DFT results

Formula	Space group	Theory	Result
orthorhombic C2PbSi2Sn	Imm2	MACE-MPA-0 (machine-learned potential)	volume 18 Å³ per atom
orthorhombic BaO6PbZr2	Pmm2	DFT-PBEsol	lattice constant a 4.155 Å; lattice constant b 5.887 Å; lattice constant c 5.937 Å; density 7.123 g/cm³; mean distance to the nearest neighbour 2.167 Å